With DFT (r2SCAN), we obtain for amorphous Si3N4 with one added Cr atom (charge state +1, averaged over the lowest-energy site in each cell) (remark: this method missed its lab check; a learned potential made the glass; the guest binds to a flaw of the glass in some cells) a nearest-neighbour distance from Cr of 2.01 Å.